Calculations on vacancy-mediated migration of Li in nickel monosilicide (NiSi) (space group Pnma, no. 62) (on Si's site, paired with a vacancy of Si, axes b < a < c, rich limits set by the pure elements or spontaneous vacancies, ignoring other compounds) with PBEsol on r2SCAN geometries (remark: the same calculation in r2SCAN missed its lab check; diffusion in real samples may be far faster) yield an activation energy for diffusion including vacancy formation in the nickel-rich limit of 2.16 eV and an activation energy for diffusion including vacancy formation in the silicon-rich limit of 3.34 eV.

With scalar-relativistic r2SCAN, we obtain for the Xe–Hf pair (neutral atoms, isolated) (lowest electronic state found, spin-unrestricted) a S² expectation value at an internuclear distance of 2.6 Å of 2.10, a S² expectation value at an internuclear distance of 2.8 Å of 2.11, a S² expectation value at an internuclear distance of 3 Å of 2.12, a S² expectation value at an internuclear distance of 3.25 Å of 2.12 and a S² expectation value at an internuclear distance of 3.5 Å of 2.13.